First-principles data

At the ωB97M-V/C-PCM//B3LYP-D4 level, the aqueous cleavage of the Si-O bond of Si(OSiH3)3-OH (a cluster model of SiO2) by NH3 (3 further explicit waters, etchant at 1 mol/L, associative path) (remark: this method missed its lab check) shows a Gibbs free energy of the fourth transition state (Si-O bond cleavage) relative to the separated reactants at 25 °C of 102.9 kJ/mol and a Gibbs free energy change from the separated reactants to the product complex at 25 °C of 75.5 kJ/mol.
According to RPBE on r²SCAN geometries, La migration by the vacancy mechanism in ZrB2 (P6/mmm) (on Zr's site, paired with a vacancy of Zr, rich limits set by the pure elements or spontaneous vacancies, ignoring other compounds) (remark: the same calculation in r2SCAN missed its lab check; may not be converged with the cell's size; diffusion in real samples may be far faster) has an activation energy of diffusion with equilibrium vacancies, Zr-rich of 10.64 eV and an activation energy of diffusion with equilibrium vacancies, B-rich of 7.65 eV.
According to LAK with a full core hole on r²SCAN geometries, an O atom (neighbours In at 2.07 Å (which has 5 O), In at 2.13 Å (6 O), In at 2.14 Å (6 O), In at 2.30 Å (6 O)) in amorphous oxide with a metal composition of In:Ga:Zn = 2:3:1 (pristine, quenched model 4, 1 eV broadening, energies calibrated against the measured ZnO peak) (remark: such values missed their lab check; a learned potential made the glass) has an oxygen K-edge XAS onset (0.25 Mb cross-section threshold) of 531.86 eV, an intensity-weighted mean energy of the O K-edge absorption (528–548 eV) of 538.46 eV, an O K-edge NEXAFS peak position (1st of 4) of 533.4 eV, a photon energy of O K-edge absorption peak 2 of 4 of 538.5 eV, an O K-edge XANES peak position (peak 3 of 4) of 540.3 eV and a position of the 4th of 4 absorption peaks at the O K edge of 543.2 eV.
According to r2SCAN, an isolated [110] wire in vacuum, 2 nm in diameter, of tungsten disilicide (I4/mmm, No. 139) (106 atoms per unit cell, composition W36Si70) has an average relaxation-induced bond strain with respect to the ideal as-cut geometry of -0.5 % and a maximum wire width measured from nucleus to nucleus of 19.6 Å.
At the LAK on r²SCAN geometries level, an In atom (with a share of the trapped electrons; neighbours O at 2.10, 2.16 and 2.29 Å; nearest metal In at 2.99 Å; 2.49 Å from the defect) at interstitial H (charge -1; as a hydroxyl; nearest metals In at 2.5 Å, In at 2.6 Å, Ga at 2.6 Å, In at 2.6 Å and In at 2.8 Å) in amorphous oxide with a metal composition of In:Ga:Zn = 3:2:1 (remark: such values missed their lab check, which had only other elements; a learned potential made the glass; it may ionize in a larger cell; metals trap two of the electrons, and in HSE06 such forms are almost never as stable as charge +1) shows an indium-115 quadrupolar coupling C_Q of 330 MHz and an EFG asymmetry parameter η of 0.51.
At the harmonic transition-state theory on r²SCAN+rVV10//rev-vdW-DF2 level, the reaction AlH(CH3)2* → AlH(CH3)* + CH3* on Al-terminated γ-TiAl(110) precovered with 17.5 Al per nm² (cell cross-section 1.37 nm^2) (remark: the same calculation in rev-vdW-DF2 missed its lab check on clean surfaces' barriers; an adsorbed state may be short-lived; the barrier may be far too high, as the top wasn't joined to the reactant; no saddle, as the path falls straight to the products; the slab's lower magnetic state isn't used) shows a log₁₀ of the forward rate constant k_f (s⁻¹) at 200 °C of 8.9, a log₁₀ of the forward rate constant k_f (s⁻¹) at 300 °C of 9.5 and a log₁₀ of the forward rate constant k_f (s⁻¹) at 400 °C of 9.9.
According to HSE06, the C interstitial (C_i) in monoclinic zirconium dioxide (P2_1/c, No. 14) (total spin moment of 0 μB in the 0 charge state and 1 μB in the -1 charge state, with a metastable structure in the 0 charge state) (remark: one charge is never the lowest (negative U); the host also self-traps holes; such values missed their lab check) has an emission FWHM at 0 K for hole capture in charge state -1 of 0.60 eV.
According to ωB97M-V//ωB97X-D3(BJ), the product complex of the gas-phase abstraction Cu(dmap)2 + OH → Cu(CH3N(CH2)CH2CH(CH3)O)(dmap) + H2O (singlet; dmap: 1-dimethylamino-2-propoxide) (remark: not checked against measurements) has an enthalpy at 298 K with respect to the infinitely separated reactants of -202.2 kJ/mol.